First-principles data

## tetragonal RuNi<sub>2</sub>Si<sub>2</sub> [I4/mmm]
DFT-r2SCAN results
density ρ: 7.496 g/cc
mean nearest-neighbour distance: 2.329 Å
lattice parameter a: 3.454 Å
unit-cell parameter c: 10.20 Å
average nearest-neighbor distance at the 8-coordinate Ru site: 2.689 Å